Computed values

Ta3S4 (P63/m) by r2SCAN => shear modulus 57.2 GPa, Young's modulus of elasticity 145 GPa, Poisson ratio 0.26, mass density 8.30 g/cm3, B 97.7 GPa, universal anisotropic index 0.55
AlRu5Ge4 (P4/mmm) by r2SCAN => shear modulus 66.6 GPa, Young's modulus of elasticity 182 GPa, Poisson ratio 0.37, mass density 10.1 g/cm3, B 233 GPa, universal anisotropic index 3.4
Ga4CaBaO8 (Imm2) by r2SCAN => shear modulus 44.7 GPa, Young's modulus of elasticity 115 GPa, Poisson ratio 0.29, mass density 4.97 g/cm3, B 91.2 GPa, universal anisotropic index 0.12
AuNdGe (P63mc) by r2SCAN => shear modulus 44.5 GPa, Young's modulus of elasticity 115 GPa, Poisson ratio 0.29, mass density 10.1 g/cm3, B 85.7 GPa, universal anisotropic index 0.61
TaTiSb (I4/mmm) by r2SCAN => shear modulus 43.9 GPa, Young's modulus of elasticity 117 GPa, Poisson ratio 0.34, mass density 9.93 g/cm3, B 116 GPa, universal anisotropic index 4.0
Ga3Ir2Ru (Cmmm) by r2SCAN => shear modulus 102 GPa, Young's modulus of elasticity 269 GPa, Poisson ratio 0.32, mass density 14.1 g/cm3, B 243 GPa, universal anisotropic index 0.04
PdMgLaGe2 (I-4m2) by r2SCAN => shear modulus 54.6 GPa, Young's modulus of elasticity 136 GPa, Poisson ratio 0.25, mass density 6.79 g/cm3, B 90.5 GPa, universal anisotropic index 0.13
SnAu2Y (Fm-3m) by r2SCAN => shear modulus 17.3 GPa, Young's modulus of elasticity 49.1 GPa, Poisson ratio 0.42, mass density 11.7 g/cm3, B 98.7 GPa, universal anisotropic index 4.7
Al8TaHf3 (R3m) by r2SCAN => shear modulus 103 GPa, Young's modulus of elasticity 246 GPa, Poisson ratio 0.20, mass density 7.73 g/cm3, B 135 GPa, universal anisotropic index 0.04
PdRhLaCa (Amm2) by r2SCAN => shear modulus 24.3 GPa, Young's modulus of elasticity 64.9 GPa, Poisson ratio 0.34, mass density 6.88 g/cm3, B 66.6 GPa, universal anisotropic index 0.20
ScAsSe (I4/mmm) by r2SCAN => shear modulus 53.2 GPa, Young's modulus of elasticity 133 GPa, Poisson ratio 0.25, mass density 5.59 g/cm3, B 89.4 GPa, universal anisotropic index 0.55
Sr2Rh3Sb4 (Fmmm) by r2SCAN => shear modulus 30.4 GPa, Young's modulus of elasticity 75.2 GPa, Poisson ratio 0.24, mass density 7.43 g/cm3, B 46.3 GPa, universal anisotropic index 0.29
Zn5Cu2Hf (Immm) by r2SCAN => shear modulus 57.4 GPa, Young's modulus of elasticity 148 GPa, Poisson ratio 0.29, mass density 9.16 g/cm3, B 117 GPa, universal anisotropic index 1.0
La4GaTe2Se (P2/m) by r²SCAN+rVV10 => shear modulus 30.6 GPa, Young's modulus of elasticity 78.3 GPa, Poisson ratio 0.28, mass density 6.26 g/cm3, B 58.7 GPa, universal anisotropic index 2.3
LiC2O2 (C2/m) by r2SCAN => shear modulus 16.2 GPa, Young's modulus of elasticity 43.5 GPa, Poisson ratio 0.34, mass density 1.91 g/cm3, B 35.2 GPa, universal anisotropic index 9.2
Pd3HfSc2Ge3 (Amm2) by r2SCAN => shear modulus 55.4 GPa, Young's modulus of elasticity 147 GPa, Poisson ratio 0.33, mass density 8.73 g/cm3, B 141 GPa, universal anisotropic index 0.57